Calculated properties

Within r2SCAN, the (201) surface of HfTi3N4 (space group Cmmm) (ending in HfTi3N4 over HfTi3N4) is found to have a work function of 2.51 eV.
A neutral O vacancy defect in monoclinic BaP2O6 (space group P21/c) (4e site (0.29, 0.03, 0.82), under O-rich conditions) was studied in r2SCAN, where its defect formation energy equals 4.21 eV.
The (310) surface of MgCd2S3 (space group Cmc21) (ending in MgCd2S3 over MgCd2S3) was studied in r2SCAN, where its surface energy equals 0.50 J/m2.
B on Sn's site in Ga4SnSb2Se (space group I-42m) was studied in r2SCAN+rVV10 with HSE06 band edges, where its transition level above valence band (0/-1) equals 0.02 eV and its transition level below conduction band (0/-1) equals 0.65 eV.
Interstitial Li in O1-NiO2 (space group P-3m1) was studied in r2SCAN+rVV10 with HSE06 band edges, where its transition level above valence band (+1/0) equals 2.40 eV and its transition level below conduction band (+1/0) equals 0.09 eV.
Within r2SCAN, Ca substituting for Hf neighboring Sc substituting for Hf in monoclinic HfO2 (space group P21/c) is found to have a lowest energy found relative to the nearest pair (charge -3, 4.54 Å apart) of -0.08 eV.
Within r2SCAN with HSE06 band edges, Si vacancy in SrSiO3 (space group P-1) (site 2i at 0.38 0.66 0.71, in the growth that favours it most) (remark: further charges may be stable) is found to have a formation energy with Fermi level at valence band top (charge -4) of 18.48 eV.
Within r2SCAN with HSE06 band edges, S substituting for O in triclinic Mo2Ag2O7 (2i position, fractional coordinates 0.14, 0.75, 0.84) (remark: further charges may be stable) is found to have a unpaired electrons (charge +4) of 0.00, a unpaired electrons (charge +3) of 1, a unpaired electrons (charge +2) of 2, a unpaired electrons (charge +1) of 1 and a unpaired electrons (charge 0) of 0.00.
orthorhombic SnMnAgS4(011) (space group Imma) (outermost layer Sn, subsurface Ag, from the bulk band edges) was studied in r2SCAN, where its electron affinity equals 4.46 eV.
N substituting for S in tetragonal ordered Mg0.25Hg0.25Zn0.5S (space group I-42m) was studied in r2SCAN with HSE06 band edges (remark: further charges may be stable), where its unpaired electrons (charge +3) equals 2, its unpaired electrons (charge +1) equals 0.00 and its unpaired electrons (charge -1) equals 0.00.
Within r2SCAN, the (100) surface of Gd2Ti4O11 (space group C2/c) (ending in O over Gd, from the bulk band edges) is found to have an ionization energy of 7.03 eV.
Within r2SCAN with HSE06 band edges, interstitial H in Pb2SmAl3O8 (space group Pn-3m) (in the growth that favours it most) (remark: further charges may be stable; The perfect crystal gains by a distortion that a defect or a carrier set off in another calculation, so it is probably unstable at 0 K, and these numbers are for the undistorted form) is found to have a formation energy with Fermi level in mid gap of 0.65 eV.